DFT results

TiTl2FCl4 in #123
functional: SevenNet-l3i5 (machine-learned potential)
formation energy: -1.67 eV/atom

Sn2ZrTe6 in #164
functional: rev-vdW-DF2
elastic constant C44: 8.27 GPa
Poisson's ratio (Hill average): 0.302